Relaxed structures from a DFT study of these cases:
- tetrakis(dimethylamido)hafnium adsorbed on a full inhibitor layer of (dimethylamino)dimethyl(3,3,3-trifluoropropyl)silane (bound by SiMe2(C2H4CF3)(NMe2) + H* → SiC5H10F3* + C2H7N; 1.7 per nm²) on amorphous HfO2 with 6.7 OH per nm²
- the reaction Hf(NMe2)4 → HfC8H24N4(H)* (in which the surface's O-H bond parts, with what it took from the surface in brackets; Hf(NMe2)4 = tetrakis(dimethylamido)hafnium) at a full inhibitor layer of (dimethylamino)dimethyl(3,3,3-trifluoropropyl)silane (bound by SiMe2(C2H4CF3)(NMe2) + H* → SiC5H10F3* + C2H7N; 1.7 per nm²) on amorphous HfO2 with 6.7 OH per nm²
- the reaction O-H* + Hf(NMe2)4 → O-Hf(NMe2)3* + HNMe2 (Hf(NMe2)4 = tetrakis(dimethylamido)hafnium) at a full inhibitor layer of (dimethylamino)dimethyl(3,3,3-trifluoropropyl)silane (bound by SiMe2(C2H4CF3)(NMe2) + H* → SiC5H10F3* + C2H7N; 1.7 per nm²) on amorphous HfO2 with 6.7 OH per nm²
- the reaction O-[C5H10F3Si]* + Hf(NMe2)4 → O-Hf(NMe2)3* + [C5H10F3Si]NMe2 (Hf(NMe2)4 = tetrakis(dimethylamido)hafnium) at a full inhibitor layer of (dimethylamino)dimethyl(3,3,3-trifluoropropyl)silane (bound by SiMe2(C2H4CF3)(NMe2) + H* → SiC5H10F3* + C2H7N; 1.7 per nm²) on amorphous HfO2 with 6.7 OH per nm²
- tetrakis(dimethylamido)hafnium adsorbed on a full inhibitor layer of (dimethylamino)dimethyl(3,3,3-trifluoropropyl)silane (bound by SiMe2(C2H4CF3)(NMe2) + H* → SiC5H10F3* + C2H7N; 1.7 per nm²), less one molecule per cell, on amorphous HfO2 with 6.7 OH per nm²
- the reaction O-H* + Hf(NMe2)4 → O-Hf(NMe2)3* + HNMe2 (Hf(NMe2)4 = tetrakis(dimethylamido)hafnium) at a full inhibitor layer of (dimethylamino)dimethyl(3,3,3-trifluoropropyl)silane (bound by SiMe2(C2H4CF3)(NMe2) + H* → SiC5H10F3* + C2H7N; 1.7 per nm²), less one molecule per cell, on amorphous HfO2 with 6.7 OH per nm²
- the reaction Hf(NMe2)4 → HfC8H24N4(H)* (in which the surface's O-H bond parts, with what it took from the surface in brackets; Hf(NMe2)4 = tetrakis(dimethylamido)hafnium) at a full inhibitor layer of (dimethylamino)dimethyl(3,3,3-trifluoropropyl)silane (bound by SiMe2(C2H4CF3)(NMe2) + H* → SiC5H10F3* + C2H7N; 1.7 per nm²), less one molecule per cell, on amorphous HfO2 with 6.7 OH per nm²
- the reaction O-[C5H10F3Si]* + Hf(NMe2)4 → O-Hf(NMe2)3* + [C5H10F3Si]NMe2 (Hf(NMe2)4 = tetrakis(dimethylamido)hafnium) at a full inhibitor layer of (dimethylamino)dimethyl(3,3,3-trifluoropropyl)silane (bound by SiMe2(C2H4CF3)(NMe2) + H* → SiC5H10F3* + C2H7N; 1.7 per nm²), less one molecule per cell, on amorphous HfO2 with 6.7 OH per nm²

They can include metastable forms and reference structures, such as a clean host or a free molecule. Learned potentials proposed many of the starting structures, and made any amorphous part.

A slab (C18F6H56Hf29N4O63Si2), relaxed in r2SCAN+rVV10 with the first 49 atoms held:
178
Lattice="11.0452 0 0 -0.3012 10.8186 0 0 0 32.5" pbc="T T F"
H 3.936 6.808 6
O 4.147 7.473 6.655
H 0.503 1.544 7.021
H 2.618 3.776 7.005
O 1.034 0.885 7.479
O 1.971 3.436 7.627
H 6.892 8.544 7.691
O 1.544 9.102 7.869
O 9.528 8.735 8.066
Hf 3.057 7.979 8.209
H 4.377 10.627 8.22
O 2.018 6.307 8.3
O 4.565 9.685 8.312
O 6.901 8.257 8.61
Hf -0.088 9.996 8.559
O 10.165 4.413 8.75
Hf 2.333 1.742 8.914
O 4.261 1.958 8.916
Hf 1.026 4.792 8.981
H 6.879 6.044 8.958
O 9.872 0.572 9.287
O 6.962 5.309 9.578
O 7.571 2.533 9.751
Hf 8.725 8.243 9.782
O 1.72 0.124 9.932
Hf 5.617 9.168 10.042
O 1.548 3.061 10.13
Hf 8.717 4.309 10.109
O 3.958 7.954 10.117
Hf 5.618 2.347 10.356
O 9.403 6.454 10.389
O 10.53 9.066 10.431
O 5.564 0.263 10.567
Hf 8.797 1.012 10.78
O 7.66 9.826 10.836
O 0.983 5.385 10.872
O 5.046 4.194 10.951
O 6.887 7.56 10.973
O 9.74 2.813 11.216
Hf 6.206 5.764 11.69
O 1.466 8.172 11.661
Hf 0.733 10.249 11.7
Hf -0.152 6.857 11.828
Hf 0.517 3.438 11.92
O 7.726 4.499 11.956
O 4.279 2.079 12.061
O 6.846 1.814 12.203
Hf 3.387 7.977 12.179
O 5.192 9.052 12.168
O 9.955 0.161 12.263
O 0.986 1.474 12.34
O 4.174 6.113 12.331
O 2.79 10.174 12.545
Hf 5.151 0.297 12.634
O 10.294 5.039 12.595
Hf 7.386 8.712 12.746
Hf 4.03 4.002 12.775
O 9.407 8.094 12.797
O 2.091 3.889 13.157
O 6.734 6.896 13.461
O 6.682 10.46 13.517
Hf 7.48 3.121 13.605
O 5.78 4.257 13.609
O 0.45 9.898 13.732
O 0.391 6.869 13.916
Hf 10.783 1.06 13.984
O -0.062 3.146 14.195
O 3.028 8.116 14.239
O 8.858 1.724 14.258
O 4.389 0.156 14.522
Hf 10.224 5.133 14.578
O 8.272 4.695 14.79
Hf 10.151 8.587 14.761
O 7.955 8.766 14.838
Hf 2.231 10.083 14.777
H 5.798 4.871 14.911
O 3.232 5.213 15.009
O 1.568 1.211 15.085
O 6.554 1.869 15.085
Hf 1.865 3.315 15.147
Hf 7.918 0.142 15.173
O 3.894 2.859 15.251
Hf 1.94 6.787 15.346
Hf 7.423 6.695 15.35
O 9.639 10.522 15.395
O 9.458 6.814 15.606
O 0.772 5.047 15.788
O 5.887 5.309 15.84
O 1.011 8.611 15.849
Hf 4.916 1.315 16.061
O 6.174 10.66 16.661
F 9.92 3.181 16.843
Hf 4.195 4.674 16.796
O 3.11 10.711 16.823
O 6.601 7.674 16.899
H 6.096 9.724 16.93
O 2.358 3.592 17.227
H 7.385 4.017 17.239
O 2.968 6.459 17.166
F 8.407 1.762 17.479
O 5.042 2.809 17.547
H 6.02 7.163 17.477
H -0.039 10.725 17.481
H 1.676 4.161 17.604
C 9.045 2.908 17.844
F 9.678 8.525 17.79
H 3.059 6.904 18.011
C 8.07 4.024 18.091
H 8.631 4.961 18.053
H 1.194 8.6 18.125
H 4.421 8.386 18.323
H 5.495 2.851 18.391
Si 2.876 10.352 18.426
H 10.748 5.039 18.542
O 5.006 5.4 18.51
C -0.005 10.335 18.502
H 0.516 6.595 18.639
F 8.663 10.269 18.569
C 9.784 9.532 18.695
C 1.245 9.493 18.75
F 9.796 2.597 18.917
H 2.709 1.921 18.993
C 4.246 9.219 19.009
H 5.197 9.754 19.093
H 0.237 0.367 19.187
C -0.138 5.908 19.197
H 7.414 7.217 19.196
H 9.954 6.415 19.348
C 7.342 3.888 19.427
C 3.212 1.082 19.479
H 6.939 2.871 19.54
H 4.231 1.395 19.717
H 1.397 3.759 19.75
H 2.417 5.218 19.717
Si 6.031 5.226 19.768
H 1.267 9.163 19.797
F 9.725 8.952 19.916
H 4.02 8.807 19.997
C 6.966 6.803 20.104
H 8.067 3.98 20.245
C 1.624 4.698 20.278
H 2.71 0.878 20.431
N 0.438 5.517 20.456
H 6.309 7.575 20.513
H 7.773 6.628 20.823
H 4.524 3.742 21.058
H 2.06 4.414 21.246
C 5.106 4.642 21.283
H 2.674 7.298 21.347
H 10.3 3.064 21.691
H 4.411 5.4 21.651
H 5.794 4.4 22.096
H 0.57 2.076 22.341
H 2.505 8.763 22.331
Hf 0.128 5.76 22.442
C 2.642 7.67 22.374
H 8.334 8.352 22.372
C 10.804 2.769 22.618
H 10.079 8.528 22.576
H 3.627 7.489 22.832
N 9.361 6.577 22.91
H 7.288 6.165 22.997
C 9.194 8.018 22.968
N 1.577 7.026 23.105
H 10.08 2.199 23.22
N 0.257 3.928 23.33
H 8.35 4.81 23.424
C 8.228 5.893 23.498
H 9.035 8.363 24.002
H 1.8 2.886 24.337
C 0.951 3.557 24.542
C 1.501 7.478 24.479
H 1.359 8.567 24.546
H 8.107 6.145 24.563
H 1.345 4.442 25.047
H 0.653 7.01 24.995
H 2.409 7.227 25.047
H 0.29 3.033 25.247

A slab (C18F6H56Hf29N4O63Si2), relaxed in r2SCAN+rVV10 with the first 49 atoms held:
178
Lattice="11.0452 0 0 -0.3012 10.8186 0 0 0 32.5" pbc="T T F"
H 3.936 6.808 6
O 4.147 7.473 6.655
H 0.503 1.544 7.021
H 2.618 3.776 7.005
O 1.034 0.885 7.479
O 1.971 3.436 7.627
H 6.892 8.544 7.691
O 1.544 9.102 7.869
O 9.528 8.735 8.066
Hf 3.057 7.979 8.209
H 4.377 10.627 8.22
O 2.018 6.307 8.3
O 4.565 9.685 8.312
O 6.901 8.257 8.61
Hf -0.088 9.996 8.559
O 10.165 4.413 8.75
Hf 2.333 1.742 8.914
O 4.261 1.958 8.916
Hf 1.026 4.792 8.981
H 6.879 6.044 8.958
O 9.872 0.572 9.287
O 6.962 5.309 9.578
O 7.571 2.533 9.751
Hf 8.725 8.243 9.782
O 1.72 0.124 9.932
Hf 5.617 9.168 10.042
O 1.548 3.061 10.13
Hf 8.717 4.309 10.109
O 3.958 7.954 10.117
Hf 5.618 2.347 10.356
O 9.403 6.454 10.389
O 10.53 9.066 10.431
O 5.564 0.263 10.567
Hf 8.797 1.012 10.78
O 7.66 9.826 10.836
O 0.983 5.385 10.872
O 5.046 4.194 10.951
O 6.887 7.56 10.973
O 9.74 2.813 11.216
Hf 6.206 5.764 11.69
O 1.466 8.172 11.661
Hf 0.733 10.249 11.7
Hf -0.152 6.857 11.828
Hf 0.517 3.438 11.92
O 7.726 4.499 11.956
O 4.279 2.079 12.061
O 6.846 1.814 12.203
Hf 3.387 7.977 12.179
O 5.192 9.052 12.168
O 9.956 0.163 12.26
O 0.985 1.475 12.337
O 4.173 6.113 12.328
O 2.789 10.174 12.545
Hf 5.156 0.299 12.636
O 10.294 5.039 12.595
Hf 7.386 8.708 12.748
Hf 4.029 4.002 12.773
O 9.407 8.094 12.798
O 2.09 3.888 13.159
O 6.732 6.895 13.462
O 6.685 10.458 13.517
Hf 7.477 3.121 13.607
O 5.778 4.257 13.609
O 0.448 9.897 13.73
O 0.394 6.868 13.915
Hf 10.781 1.061 13.982
O -0.063 3.147 14.197
O 3.032 8.115 14.24
O 8.856 1.726 14.261
O 4.393 0.152 14.522
Hf 10.227 5.132 14.579
O 8.272 4.694 14.792
Hf 10.152 8.585 14.761
O 7.952 8.762 14.844
Hf 2.231 10.083 14.77
H 5.791 4.876 14.913
O 3.233 5.21 15.013
O 1.563 1.213 15.082
O 6.546 1.862 15.074
Hf 7.916 0.141 15.175
Hf 1.863 3.316 15.152
O 3.891 2.859 15.257
Hf 1.944 6.787 15.348
Hf 7.427 6.691 15.355
O 9.637 10.522 15.386
O 9.462 6.811 15.6
O 0.775 5.051 15.789
O 5.882 5.313 15.84
O 1.015 8.613 15.846
Hf 4.911 1.317 16.063
O 6.174 10.674 16.671
Hf 4.194 4.673 16.801
O 3.093 10.724 16.812
F 9.94 3.266 16.87
O 6.648 7.645 16.937
H 6.111 9.747 16.969
O 2.358 3.586 17.235
O 2.975 6.457 17.168
H 7.433 4.168 17.279
F 8.375 1.876 17.445
H -0.006 10.751 17.396
O 5.054 2.812 17.546
H 6.075 7.133 17.523
H 1.674 4.143 17.627
F 9.692 8.538 17.709
C 9.049 2.984 17.854
H 3.089 6.904 18.011
H 4.447 8.459 18.035
C 8.108 4.118 18.139
H 1.145 8.596 18.15
H 8.696 5.04 18.153
F 8.643 10.329 18.325
H 5.522 2.857 18.382
Si 2.859 10.322 18.405
C -0.024 10.373 18.422
O 5.006 5.394 18.522
H 0.77 6.347 18.595
C 9.747 9.591 18.566
C 1.201 9.517 18.734
F 9.783 2.61 18.919
C 4.195 9.1 18.884
H 10.631 5.125 19.048
H 0.201 0.415 19.092
H 2.766 1.881 19.065
H 5.119 9.605 19.178
H 7.494 7.18 19.321
C 0.108 6.022 19.413
C 3.281 1.02 19.498
H 6.959 2.908 19.522
C 7.354 3.932 19.454
H 10.415 6.807 19.575
H 4.317 1.309 19.687
H 3.9 8.457 19.718
H 2.532 4.785 19.755
Si 6.009 5.232 19.796
F 9.593 9.075 19.804
H 1.192 9.23 19.794
H 1.157 3.708 20.09
C 6.906 6.823 20.17
H 8.06 3.998 20.291
H 6.216 7.625 20.441
H 2.827 0.797 20.47
C 1.709 4.587 20.459
N 0.828 5.727 20.628
H 7.591 6.676 21.011
H 4.635 3.643 21.114
C 5.103 4.613 21.307
H 2.172 4.3 21.411
H 4.315 5.296 21.632
H 2.96 8.199 21.714
H 10.701 10.148 21.829
H 5.801 4.484 22.14
H 10.594 3.508 22.218
H 8.697 8.668 22.182
H 4.443 7.439 22.299
H 1.234 9.579 22.402
Hf 0.76 6.474 22.522
C 3.456 7.815 22.614
N 10.713 8.193 22.637
C 0.16 9.553 22.606
H 8.94 7.129 23.022
C 9.296 8.161 22.95
N 2.652 6.789 23.241
C 10.366 3.738 23.261
H 3.633 8.674 23.28
H 9.273 3.691 23.387
N 10.889 5.036 23.614
H -0.005 10.067 23.566
H 10.795 2.941 23.887
H 9.085 8.653 23.913
H 4.265 5.735 24.117
C 3.312 6.213 24.391
H 2.679 5.451 24.852
C 10.605 5.396 24.989
H 9.524 5.412 25.196
H -0.052 6.396 25.218
H 3.539 6.972 25.155
H 0.022 4.696 25.701

A slab (C18F6H56Hf29N4O63Si2), relaxed in r2SCAN+rVV10 with the first 49 atoms held:
178
Lattice="11.0452 0 0 -0.3012 10.8186 0 0 0 32.5" pbc="T T F"
H 3.936 6.808 6
O 4.147 7.473 6.655
H 0.503 1.544 7.021
H 2.618 3.776 7.005
O 1.034 0.885 7.479
O 1.971 3.436 7.627
H 6.892 8.544 7.691
O 1.544 9.102 7.869
O 9.528 8.735 8.066
Hf 3.057 7.979 8.209
H 4.377 10.627 8.22
O 2.018 6.307 8.3
O 4.565 9.685 8.312
O 6.901 8.257 8.61
Hf -0.088 9.996 8.559
O 10.165 4.413 8.75
Hf 2.333 1.742 8.914
O 4.261 1.958 8.916
Hf 1.026 4.792 8.981
H 6.879 6.044 8.958
O 9.872 0.572 9.287
O 6.962 5.309 9.578
O 7.571 2.533 9.751
Hf 8.725 8.243 9.782
O 1.72 0.124 9.932
Hf 5.617 9.168 10.042
O 1.548 3.061 10.13
Hf 8.717 4.309 10.109
O 3.958 7.954 10.117
Hf 5.618 2.347 10.356
O 9.403 6.454 10.389
O 10.53 9.066 10.431
O 5.564 0.263 10.567
Hf 8.797 1.012 10.78
O 7.66 9.826 10.836
O 0.983 5.385 10.872
O 5.046 4.194 10.951
O 6.887 7.56 10.973
O 9.74 2.813 11.216
Hf 6.206 5.764 11.69
O 1.466 8.172 11.661
Hf 0.733 10.249 11.7
Hf -0.152 6.857 11.828
Hf 0.517 3.438 11.92
O 7.726 4.499 11.956
O 4.279 2.079 12.061
O 6.846 1.814 12.203
Hf 3.387 7.977 12.179
O 5.192 9.052 12.168
O 9.956 0.164 12.262
O 0.985 1.477 12.341
O 4.173 6.113 12.328
O 2.789 10.175 12.545
Hf 5.158 0.301 12.635
O 10.296 5.039 12.599
Hf 7.384 8.705 12.746
Hf 4.031 3.999 12.779
O 9.406 8.095 12.795
O 2.087 3.895 13.157
O 6.736 6.895 13.463
O 6.687 10.457 13.513
Hf 7.482 3.125 13.606
O 5.785 4.264 13.604
O 0.45 9.899 13.729
O 0.389 6.871 13.916
Hf 10.781 1.06 13.984
O -0.067 3.146 14.208
O 3.027 8.119 14.241
O 8.857 1.725 14.269
O 4.398 0.153 14.519
Hf 10.225 5.134 14.585
O 8.274 4.698 14.799
Hf 10.153 8.586 14.754
O 7.95 8.763 14.845
Hf 2.237 10.085 14.766
H 5.798 4.888 14.902
O 3.23 5.226 15.008
O 1.564 1.213 15.083
O 6.546 1.86 15.06
Hf 1.864 3.315 15.145
Hf 7.912 0.139 15.17
O 3.894 2.866 15.213
Hf 1.932 6.794 15.35
Hf 7.433 6.699 15.363
O 9.635 10.519 15.384
O 9.469 6.82 15.612
O 0.775 5.045 15.793
O 5.883 5.33 15.827
O 1.008 8.62 15.85
Hf 4.91 1.339 16.049
O 6.177 10.7 16.677
Hf 4.194 4.703 16.788
O 3.106 10.729 16.801
O 6.667 7.634 16.962
H 6.107 9.781 16.995
F 9.876 3.425 17.071
O 2.387 3.573 17.219
O 2.933 6.458 17.173
H 0.002 10.688 17.277
O 5.083 2.855 17.515
H 7.476 4.474 17.506
H 6.088 7.116 17.537
F 8.237 2.091 17.564
H 1.693 4.12 17.609
F 9.647 8.577 17.891
C 8.969 3.13 18.038
H 3.05 6.909 18.012
H 4.398 8.404 18.136
H 1.126 8.63 18.249
H 5.654 2.917 18.283
C -0.012 10.447 18.342
F 8.657 10.463 18.276
C 8.095 4.296 18.392
Si 2.869 10.355 18.397
H 8.743 5.166 18.529
O 5 5.466 18.485
C 9.742 9.726 18.601
C 1.191 9.602 18.746
H 0.391 4.971 18.779
H 0.245 0.571 18.893
C 4.163 9.115 18.931
H 2.789 1.915 19.067
F 9.68 2.656 19.08
H 5.105 9.606 19.195
C 3.342 1.062 19.465
H 7.238 7.334 19.546
H 4.386 1.366 19.576
H 6.866 3.012 19.644
C 7.246 4.044 19.644
C 0.925 4.888 19.743
H 1.774 5.591 19.693
H 1.335 3.879 19.829
H 9.879 6.577 19.796
H 3.837 8.552 19.811
H 1.167 9.416 19.828
Si 5.839 5.302 19.873
F 9.589 9.387 19.903
C 6.648 6.909 20.364
H 2.967 0.837 20.468
H 7.885 4.097 20.534
C 10.486 6.489 20.709
H 0.197 7.287 20.661
H 5.912 7.66 20.656
N 0.051 5.183 20.85
H 4.222 3.736 20.913
H 0.723 0.801 21.093
H 10.21 1.621 21.197
C 4.689 4.68 21.208
H 7.318 6.752 21.212
H 3.883 5.4 21.382
H 9.83 6.715 21.557
C 0.004 1.247 21.794
H 5.198 4.52 22.162
H 10.666 0.433 22.428
N 0.609 2.308 22.574
H 7.076 2.997 22.623
Hf 10.796 4.148 22.582
H 2.531 1.434 22.691
H 1.741 6.608 22.687
H 8.527 2.01 22.845
C 7.994 2.886 23.222
N 8.826 4.069 23.163
H 7.221 5.46 23.16
C 1.74 1.832 23.342
C 8.139 5.217 23.717
H 8.78 6.104 23.701
C 1.628 6.395 23.752
H 2.171 2.643 23.931
N 0.731 5.279 23.948
H 1.45 1.024 24.03
H 2.628 6.188 24.163
H 1.259 7.307 24.245
H 7.678 2.662 24.252
H 7.842 5.046 24.763
C 0.529 4.981 25.352
H 10.873 4.149 25.476
H 1.47 4.697 25.848
H 0.117 5.842 25.899

A slab (C10F6H32Hf28O63Si2), relaxed in r2SCAN+rVV10 with the first 49 atoms held:
141
Lattice="11.0452 0 0 -0.3012 10.8186 0 0 0 30" pbc="T T F"
H 3.936 6.808 6
O 4.147 7.473 6.655
H 0.503 1.544 7.021
H 2.618 3.776 7.005
O 1.034 0.885 7.479
O 1.971 3.436 7.627
H 6.892 8.544 7.691
O 1.544 9.102 7.87
O 9.528 8.735 8.066
Hf 3.057 7.979 8.209
H 4.377 10.627 8.22
O 2.018 6.307 8.3
O 4.565 9.685 8.312
O 6.901 8.257 8.61
Hf -0.088 9.996 8.559
O 10.165 4.413 8.75
Hf 2.333 1.742 8.914
O 4.261 1.958 8.916
Hf 1.026 4.792 8.981
H 6.879 6.044 8.958
O 9.872 0.572 9.287
O 6.962 5.309 9.578
O 7.571 2.533 9.751
Hf 8.725 8.243 9.782
O 1.72 0.124 9.932
Hf 5.617 9.168 10.042
O 1.548 3.061 10.13
Hf 8.717 4.309 10.109
O 3.958 7.954 10.117
Hf 5.618 2.347 10.356
O 9.403 6.454 10.389
O 10.53 9.066 10.431
O 5.564 0.263 10.567
Hf 8.797 1.012 10.78
O 7.66 9.826 10.836
O 0.983 5.385 10.872
O 5.046 4.194 10.951
O 6.887 7.56 10.973
O 9.74 2.813 11.216
Hf 6.206 5.764 11.69
O 1.466 8.172 11.661
Hf 0.733 10.249 11.7
Hf -0.152 6.857 11.828
Hf 0.517 3.438 11.92
O 7.726 4.499 11.956
O 4.279 2.079 12.061
O 6.846 1.814 12.203
Hf 3.387 7.977 12.179
O 5.192 9.052 12.168
O 9.956 0.164 12.262
O 0.985 1.476 12.34
O 4.173 6.113 12.329
O 2.79 10.175 12.545
Hf 5.155 0.299 12.635
O 10.294 5.038 12.595
Hf 7.385 8.708 12.746
Hf 4.029 4 12.774
O 9.407 8.095 12.795
O 2.088 3.891 13.163
O 6.734 6.895 13.46
O 6.683 10.458 13.515
Hf 7.48 3.122 13.607
O 5.779 4.255 13.605
O 0.45 9.9 13.73
O 0.393 6.869 13.913
Hf 10.782 1.06 13.985
O -0.065 3.146 14.203
O 3.031 8.119 14.241
O 8.857 1.724 14.264
O 4.394 0.158 14.522
Hf 10.225 5.132 14.58
O 8.273 4.694 14.794
Hf 10.152 8.587 14.757
O 7.951 8.764 14.841
Hf 2.234 10.084 14.771
H 5.796 4.878 14.905
O 3.234 5.222 15.013
O 1.564 1.214 15.087
O 6.55 1.864 15.076
Hf 7.914 0.139 15.172
O 3.89 2.862 15.246
Hf 1.863 3.315 15.152
Hf 1.938 6.792 15.348
Hf 7.428 6.695 15.356
O 9.637 10.52 15.39
O 9.463 6.815 15.598
O 0.774 5.05 15.79
O 5.885 5.318 15.83
O 1.011 8.616 15.845
Hf 4.913 1.326 16.061
O 6.181 10.684 16.676
Hf 4.196 4.692 16.794
O 3.104 10.715 16.81
F 9.924 3.3 16.944
O 6.645 7.645 16.937
H 6.111 9.758 16.977
O 2.365 3.598 17.236
O 2.939 6.454 17.179
H 7.501 4.294 17.363
H -0.031 10.69 17.397
O 5.058 2.833 17.537
H 6.073 7.127 17.519
F 8.357 1.932 17.559
H 1.677 4.169 17.6
F 9.687 8.489 17.786
C 9.052 3.031 17.949
H 3.066 6.917 18.01
C 8.138 4.185 18.247
H 4.432 8.415 18.203
H 1.166 8.573 18.172
H 5.578 2.887 18.341
H 8.759 5.083 18.325
C -0.023 10.341 18.432
Si 2.858 10.34 18.408
F 8.647 10.285 18.403
O 5.03 5.451 18.482
C 9.759 9.552 18.627
C 1.216 9.503 18.741
H 2.691 1.897 19.025
F 9.802 2.659 19.002
C 4.208 9.168 18.962
H 0.209 0.399 19.081
H 5.144 9.699 19.156
H 7.452 7.233 19.406
C 3.231 1.059 19.471
H 6.912 2.951 19.543
C 7.316 3.973 19.521
H 4.258 1.384 19.649
Si 5.961 5.278 19.808
H 1.224 9.239 19.805
H 3.932 8.652 19.887
F 9.645 9.054 19.877
C 6.839 6.866 20.234
H 2.789 0.84 20.448
H 7.979 4.01 20.393
H 6.131 7.659 20.482
H 4.389 3.761 20.979
H 7.494 6.724 21.098
C 4.916 4.685 21.236
H 4.16 5.43 21.497
H 5.514 4.493 22.13

A slab (C18F6H56Hf29N4O63Si2), relaxed in r2SCAN+rVV10 with the first 49 atoms held:
178
Lattice="11.0452 0 0 -0.3012 10.8186 0 0 0 32.5" pbc="T T F"
H 3.936 6.808 6
O 4.147 7.473 6.655
H 0.503 1.544 7.021
H 2.618 3.776 7.005
O 1.034 0.885 7.479
O 1.971 3.436 7.627
H 6.892 8.544 7.691
O 1.544 9.102 7.869
O 9.528 8.735 8.066
Hf 3.057 7.979 8.209
H 4.377 10.627 8.22
O 2.018 6.307 8.3
O 4.565 9.685 8.312
O 6.901 8.257 8.61
Hf -0.088 9.996 8.559
O 10.165 4.413 8.75
Hf 2.333 1.742 8.914
O 4.261 1.958 8.916
Hf 1.026 4.792 8.981
H 6.879 6.044 8.958
O 9.872 0.572 9.287
O 6.962 5.309 9.578
O 7.571 2.533 9.751
Hf 8.725 8.243 9.782
O 1.72 0.124 9.932
Hf 5.617 9.168 10.042
O 1.548 3.061 10.13
Hf 8.717 4.309 10.109
O 3.958 7.954 10.117
Hf 5.618 2.347 10.356
O 9.403 6.454 10.389
O 10.53 9.066 10.431
O 5.564 0.263 10.567
Hf 8.797 1.012 10.78
O 7.66 9.826 10.836
O 0.983 5.385 10.872
O 5.046 4.194 10.951
O 6.887 7.56 10.973
O 9.74 2.813 11.216
Hf 6.206 5.764 11.69
O 1.466 8.172 11.661
Hf 0.733 10.249 11.7
Hf -0.152 6.857 11.828
Hf 0.517 3.438 11.92
O 7.726 4.499 11.956
O 4.279 2.079 12.061
O 6.846 1.814 12.203
Hf 3.387 7.977 12.179
O 5.192 9.052 12.168
O 9.975 0.173 12.244
O 1.015 1.496 12.364
O 4.145 6.128 12.371
Hf 5.182 0.317 12.64
O 10.3 5.052 12.628
O 2.781 10.167 12.568
Hf 4.032 3.936 12.767
O 9.395 8.104 12.771
Hf 7.368 8.714 12.754
O 2.07 4.1 13.197
O 6.724 6.915 13.46
O 6.655 10.471 13.544
Hf 7.429 3.184 13.623
O 5.781 4.372 13.561
O 0.438 9.89 13.741
O 0.361 6.913 13.946
Hf 10.716 1.045 13.972
O -0.072 3.125 14.174
O 8.801 1.733 14.278
O 3.027 8.12 14.278
O 4.353 0.304 14.487
Hf 10.281 5.145 14.608
O 3.841 3.001 14.717
Hf 10.086 8.587 14.734
Hf 2.264 10.125 14.73
O 8.306 4.699 14.793
O 7.957 8.779 14.804
O 1.512 1.177 15.091
O 6.455 1.976 15.05
Hf 1.858 3.196 15.08
Hf 7.84 0.185 15.202
H 5.659 4.85 15.223
Hf 7.37 6.673 15.359
O 9.587 10.539 15.362
Hf 1.904 6.953 15.464
O 9.458 6.817 15.636
O 1.019 5.015 15.657
O 0.994 8.638 15.936
Hf 4.728 1.614 16.003
O 5.827 5.39 16.027
O 6.337 0.086 16.652
O 3.102 10.789 16.704
F 10.056 3.634 16.788
O 3.139 6.227 16.825
O 6.66 7.816 16.82
O 2.887 3.067 16.975
H 5.88 10.002 16.976
H 0.525 0.211 17.165
F 8.276 2.518 17.35
H 6.369 3.157 17.316
O 5.421 3.042 17.446
H 7.658 4.858 17.457
H 6.141 7.343 17.492
Hf 4.32 4.903 17.718
H 2.455 2.867 17.815
C 9.15 3.449 17.804
F 9.733 9.03 17.829
H 3.836 8.013 17.982
F 9.096 0.152 18.053
H 9.148 5.547 18.085
C 0.437 0.035 18.239
C 8.449 4.717 18.201
Si 2.997 10.343 18.295
H 1.148 5.031 18.4
H 0.19 6.532 18.444
H 1.057 8.926 18.389
C 9.842 10.221 18.472
H 0.436 1.003 18.748
O 5.618 6.037 18.688
C 4.009 8.834 18.679
H 5.081 9.045 18.692
F 9.851 2.876 18.788
H 8.161 7.82 18.845
C 1.236 9.939 18.762
C 0.559 5.683 19.04
H 5.03 1.089 19.092
C 3.99 0.877 19.355
H 3.462 1.832 19.376
O 3.42 4.447 19.406
H 10.748 5.133 19.426
C 7.862 4.654 19.61
H 7.3 3.723 19.731
H 3.755 8.478 19.685
H 2.2 6.568 19.802
C 7.71 7.672 19.823
F 9.623 9.978 19.781
Si 6.707 6.118 19.904
H 1.196 9.896 19.856
H 7.101 8.556 20.032
N 1.362 6.132 20.184
H 0.253 7.945 20.303
H 4.006 0.506 20.383
H 5.502 3.027 20.411
H 8.663 4.627 20.352
H 8.506 7.648 20.573
C 0.624 7.147 20.95
H 0.416 0.924 21.063
H 9.968 2.775 21.162
Hf 2.604 4.242 21.257
H 2.146 1.152 21.398
N 1.021 2.927 21.372
H 10.808 6.681 21.43
H 5.625 1.635 21.497
C 5.422 2.714 21.451
H 10.567 4.407 21.46
C 1.146 1.506 21.643
C 5.879 6.058 21.557
C 10.724 3.354 21.708
H 5.258 5.171 21.678
H 5.238 6.937 21.68
H 1.268 7.56 21.723
N 4.114 3.037 21.962
H 6.222 3.207 22.03
H 6.604 6.07 22.375
H 0.956 1.277 22.704
H 10.508 3.234 22.782
N 2.526 5.366 23.023
H 0.412 5.46 23.062
H 3.982 1.37 23.258
C 3.94 2.47 23.288
H 4.553 5.268 23.592
H 2.975 2.757 23.714
C 1.277 5.7 23.677
C 3.602 5.653 23.95
H 1.208 6.769 23.94
H 4.725 2.805 23.983
H 3.72 6.735 24.126
H 1.164 5.14 24.62
H 3.405 5.195 24.933
